According to rev-vdW-DF2, RhF$_{6}$* → RhF$_{5}$* + F* on Al/Rh-terminated RhAl(110) with 4.0 preadsorbed C$_{2}$H$_{5}$ per nm² (supercell area of 1.01 nm²) (remark: the layer rearranges into a higher form than its reference, and a lower one may exist) has a Rh–F distance in the transition state, breaking bond of 2.75 Å, an absolute value of the transition-state imaginary frequency, frozen slab of 47 cm^-1, a transition-state net Bader charge of the adsorbate of -2.57 e and a ZPE correction to the forward barrier of -0.02 eV.